tungsten molybdenum oxide (W3MoO12) (I4mm), under uniaxial strain of -1.2% in the [100] direction / HSE (remark: doubtful) / imaginary refractive index (589 nm): 0.022
AlGa4P2As3 (Imm2), +1.2% biaxial strain parallel to (010) / r²SCAN (remark: doubtful) / imaginary refractive index (589 nm): 0.183
Hf2VIn intermetallic (P4/mmm) / GGA-PBEsol (remark: doubtful: two programs disagree under PBEsol) / imaginary refractive index (589 nm): 2.662
Pt2Ni (P-3m1) / r²SCAN (remark: doubtful: two programs disagree under PBEsol) / imaginary refractive index (589 nm): 4.306
PbGe2Si5 (Pmm2), under 4 GPa pressure / r²SCAN (remark: doubtful) / imaginary refractive index (589 nm): 0.530
MgNbCo4Ga2 intermetallic (P4/mmm) / r²SCAN (remark: doubtful: two programs disagree under PBEsol) / imaginary refractive index (589 nm): 2.887
WTa3CN2 (Imm2) / GGA-PBEsol (remark: doubtful: two programs disagree under PBEsol) / imaginary refractive index (589 nm): 3.636 / imaginary refractive index (193 nm): 2.178
rubidium iridium fluoride (RbIrF6) (R-3m) / GGA-PBEsol / imaginary refractive index (589 nm): 0.001
tantalum vanadium germanide (TaV2Ge2) (P4/mbm), under uniaxial strain of +2% in the [100] direction / r²SCAN (remark: doubtful: two programs disagree under PBEsol) / imaginary refractive index (589 nm): 3.121
TiSn2Se3Te3 (P3m1) / r²SCAN+rVV10 (remark: doubtful) / imaginary refractive index (589 nm): 1.347
AlIn4P4Sb (Imm2), +1.5% biaxial strain parallel to (001) / HSE (remark: doubtful) / imaginary refractive index (589 nm): 0.300
lead sulfide (PbS) (Cmcm) / rev-vdW-DF2 (remark: doubtful) / imaginary refractive index (589 nm): 1.204
YFeGa intermetallic (P4/nmm) / GGA-PBEsol (remark: doubtful: two programs disagree under PBEsol) / imaginary refractive index (589 nm): 2.756
AlIn2N2As (P3m1) / LAK / imaginary refractive index (589 nm): 2.091 / imaginary refractive index (193 nm): 1.617
lithium cadmium nitride (Li4CdN2) (C2/m), +2.4% biaxial strain parallel to (0001) / GGA-PBEsol (remark: doubtful) / imaginary refractive index (589 nm): 0.701
As4Se2S3 (C2/c), -3.6% uniaxial strain along [100], other dimensions held / HSE06+D3(BJ) (remark: doubtful) / imaginary refractive index (589 nm): 0.495